Crystal  Case  Theory  Remark  Result
wurtzite Al0.75Sc0.25N with O on 6.25% of the anion sites and compensating vacancies on 2.08% of the cation sites  stress-free, one quasi-random Al35Sc12N45O3 cell, single domain  DFT (PBEsol)  the same calculation in r2SCAN+rVV10 missed its lab check  33 component of the piezoelectric strain tensor d 15.5 pm/V; 31 component of the piezoelectric strain tensor d -5.7 pm/V; 15 component of the piezoelectric strain tensor d -2.9 pm/V; effective piezoelectric coefficient d33,f of a clamped film along c 9.46 pm/V
Hf0.5Zr0.5O2 (polar orthorhombic, No. 29) doped with Ba and Ta on 6.25% and 12.5% of the cation sites respectively  zero stress, single Hf13Zr13Ta4Ba2O64 SQS, single domain, axis 1 ∥ long axis, axis 3 ∥ P (fluorite reference)  HSE06 hybrid DFT  not checked against measurements  33 component of the piezoelectric strain tensor d -3.8 pm/V; 31 component of the piezoelectric strain tensor d -14.1 pm/V; 32 component of the piezoelectric strain tensor d -3.2 pm/V; 15 component of the piezoelectric strain tensor d -8.8 pm/V; 24 component of the piezoelectric strain tensor d 3.7 pm/V; effective piezoelectric coefficient d33,f of a clamped film along c -6.80 pm/V
wurtzite ZnO with Li on 4.17% of the cation sites and Y on 4.17% of the cation sites  stress-free, one quasi-random Zn44Li2Y2O48 cell, single domain  DFT (PBEsol)  the same calculation in r2SCAN+rVV10 missed its lab check  33 component of the piezoelectric strain tensor d 17.1 pm/V; 31 component of the piezoelectric strain tensor d -8.1 pm/V; 15 component of the piezoelectric strain tensor d -14.1 pm/V; effective piezoelectric coefficient d33,f of a clamped film along c 7.92 pm/V
dysprosium-doped wurtzite GaN (25% of cation sites)  zero external stress, random alloy modelled by one Ga36Dy12N48 SQS, no domain walls  r2SCAN meta-GGA  the same calculation in r2SCAN+rVV10 missed its lab check  33 component of the piezoelectric strain tensor d 9.5 pm/V; 31 component of the piezoelectric strain tensor d -4.3 pm/V; 15 component of the piezoelectric strain tensor d -4.4 pm/V; effective piezoelectric coefficient d33,f of a clamped film along c 5.72 pm/V
Pb-doped polar orthorhombic HfO2 (Pca2₁) with Pb on 6.25% of cation sites and charge-compensating vacancies on 3.12% of O sites  zero stress, single Hf30Pb2O62 SQS, single domain, axis 1 ∥ long axis, axis 3 ∥ P (fluorite reference)  HSE06 hybrid DFT  not checked against measurements  33 component of the piezoelectric strain tensor d -1.3 pm/V; 31 component of the piezoelectric strain tensor d -4.5 pm/V; 32 component of the piezoelectric strain tensor d -2.5 pm/V; 15 component of the piezoelectric strain tensor d -4.2 pm/V; 24 component of the piezoelectric strain tensor d 4.9 pm/V; effective piezoelectric coefficient d33,f of a clamped film along c -3.24 pm/V
wurtzite Al0.75Sc0.25N:Ge with 6.25% cation-site substitution and 2.08% of cation sites vacant for charge compensation  zero external stress, random alloy modelled by one Al32Sc12Ge3N48 SQS, no domain walls  r2SCAN meta-GGA  the same calculation in r2SCAN+rVV10 missed its lab check  33 component of the piezoelectric strain tensor d 12.6 pm/V; 31 component of the piezoelectric strain tensor d -4.3 pm/V; 15 component of the piezoelectric strain tensor d -2.8 pm/V; effective piezoelectric coefficient d33,f of a clamped film along c 8.50 pm/V
polar orthorhombic (Pca21) HfO2 with Gd on 6.25% of the cation sites and Ta on 6.25% of the cation sites  stress-free, one quasi-random Hf28Gd2Ta2O64 cell, single domain, axis 1 the long one and 3 along the polarization as counted from fluorite  DFT (PBEsol)  not checked against measurements  33 component of the piezoelectric strain tensor d -2.2 pm/V; 31 component of the piezoelectric strain tensor d -2.9 pm/V; 32 component of the piezoelectric strain tensor d -1.8 pm/V; 15 component of the piezoelectric strain tensor d -2.5 pm/V; 24 component of the piezoelectric strain tensor d 8.2 pm/V; effective piezoelectric coefficient d33,f of a clamped film along c -3.76 pm/V
polar orthorhombic (Pca21) HfO2 with La on 6.25% of the cation sites and compensating vacancies on 1.56% of the O sites  stress-free, one quasi-random Hf30La2O63 cell, single domain, axis 1 the long one and 3 along the polarization as counted from fluorite  DFT (PBEsol)  not checked against measurements  33 component of the piezoelectric strain tensor d -2.3 pm/V; 31 component of the piezoelectric strain tensor d -2.9 pm/V; 32 component of the piezoelectric strain tensor d -2.2 pm/V; 15 component of the piezoelectric strain tensor d -3.6 pm/V; 24 component of the piezoelectric strain tensor d 7.2 pm/V; effective piezoelectric coefficient d33,f of a clamped film along c -3.93 pm/V
Be/Si co-substituted wurtzite AlN with cation-site fractions of 25% Be and 25% Si  zero external stress, random alloy modelled by one Al24Be12Si12N48 SQS, no domain walls  DFT-LDA  the same calculation in r2SCAN+rVV10 missed its lab check  33 component of the piezoelectric strain tensor d 4.1 pm/V; 31 component of the piezoelectric strain tensor d -1.7 pm/V; 15 component of the piezoelectric strain tensor d -1.9 pm/V; effective piezoelectric coefficient d33,f of a clamped film along c 3.25 pm/V
wurtzite AlN with Mg on 8.33% of the cation sites and O on 8.33% of the anion sites  stress-free, one quasi-random Al44Mg4N44O4 cell, single domain  DFT-LDA  the same calculation in r2SCAN+rVV10 missed its lab check  33 component of the piezoelectric strain tensor d 7.2 pm/V; 31 component of the piezoelectric strain tensor d -3.0 pm/V; 15 component of the piezoelectric strain tensor d -3.5 pm/V; effective piezoelectric coefficient d33,f of a clamped film along c 5.19 pm/V
Mg,O-codoped wurtzite AlN with 4.17% of the cation sites occupied by Mg and 4.17% of the anion sites by O  zero external stress, random alloy modelled by one Al46Mg2N46O2 SQS, no domain walls  r2SCAN meta-GGA  the same calculation in r2SCAN+rVV10 missed its lab check  33 component of the piezoelectric strain tensor d 5.4 pm/V; 31 component of the piezoelectric strain tensor d -2.2 pm/V; 15 component of the piezoelectric strain tensor d -2.6 pm/V; effective piezoelectric coefficient d33,f of a clamped film along c 4.14 pm/V
scandium-doped wurtzite GaN (45.8% of cation sites)  zero external stress, random alloy modelled by one Ga26Sc22N48 SQS, no domain walls  r²SCAN+rVV10  this method missed its lab check  33 component of the piezoelectric strain tensor d 26.2 pm/V; 31 component of the piezoelectric strain tensor d -9.5 pm/V; 15 component of the piezoelectric strain tensor d -2.9 pm/V; effective piezoelectric coefficient d33,f of a clamped film along c 12.45 pm/V
Ca/Hf co-substituted wurtzite Al0.75Sc0.25N with cation-site fractions of 2.08% Ca and 2.08% Hf  zero external stress, random alloy modelled by one Al34Sc12HfCaN48 SQS, no domain walls  DFT (PBEsol)  the same calculation in r2SCAN+rVV10 missed its lab check  33 component of the piezoelectric strain tensor d 19.3 pm/V; 31 component of the piezoelectric strain tensor d -7.2 pm/V; 15 component of the piezoelectric strain tensor d -3.2 pm/V; effective piezoelectric coefficient d33,f of a clamped film along c 10.87 pm/V
polar orthorhombic (Pca21) Hf0.5Zr0.5O2 with Al on 3.12% of the cation sites, Sc on 3.12% of the cation sites and compensating vacancies on 1.56% of the O sites  stress-free, one quasi-random Hf15Zr15AlScO63 cell, single domain, axis 1 the long one and 3 along the polarization as counted from fluorite  HSE06 hybrid DFT  not checked against measurements  33 component of the piezoelectric strain tensor d -1.7 pm/V; 31 component of the piezoelectric strain tensor d -5.6 pm/V; 32 component of the piezoelectric strain tensor d -1.7 pm/V; 15 component of the piezoelectric strain tensor d -4.7 pm/V; 24 component of the piezoelectric strain tensor d 7.0 pm/V; effective piezoelectric coefficient d33,f of a clamped film along c -3.49 pm/V
wurtzite AlN with Cr on 4.17% of the cation sites  stress-free, one quasi-random Al46Cr2N48 cell, single domain  r2SCAN meta-GGA  the same calculation in r2SCAN+rVV10 missed its lab check  33 component of the piezoelectric strain tensor d 5.8 pm/V; 31 component of the piezoelectric strain tensor d -2.3 pm/V; 15 component of the piezoelectric strain tensor d -2.1 pm/V; effective piezoelectric coefficient d33,f of a clamped film along c 4.40 pm/V
gadolinium-doped wurtzite Ga0.75Sc0.25N (8.33% of cation sites)  zero external stress, random alloy modelled by one Ga32Sc12Gd4N48 SQS, no domain walls  HSE06 hybrid DFT  the same calculation in r2SCAN+rVV10 missed its lab check  33 component of the piezoelectric strain tensor d 12.9 pm/V; 31 component of the piezoelectric strain tensor d -5.0 pm/V; 15 component of the piezoelectric strain tensor d -3.5 pm/V; effective piezoelectric coefficient d33,f of a clamped film along c 7.82 pm/V